{"compound": "zinc-blende ZnTe", "system": "Te-site N, q = -1", "method": "r2SCAN", "distance from N to Zn (the 4 nearest Zn) [Å]": 1.99, "stretching force constant between N and Zn (the 4 nearest Zn) [eV/Å²]": 6.6}